ScPd$_{4}$Au$_{4}$ (I4/mmm), (301) facet by r2SCAN -> surface energy σ 1.27 J/m2
KNd$_{2}$CuS$_{4}$ (Cmcm), (130) facet by r2SCAN+rVV10 -> surface energy σ 0.60 J/m2
Y$_{2}$Ag$_{2}$InSn (P3m1), (0001) facet by r2SCAN+rVV10 -> surface energy σ 1.47 J/m2
Ba$_{3}$SbN (Pnma), (100) facet by r2SCAN -> surface energy σ 0.43 J/m2